Computed values

LaAg2GaGe (P4/nmm)
functional: r2SCAN meta-GGA
ε′(633 nm): -1.3
absorptive part ε_2 of the complex permittivity for 633 nm light: 15

RbK4Np3O12 (I4/mmm)
functional: r2SCAN+U
volume: 16.9 Å^3/atom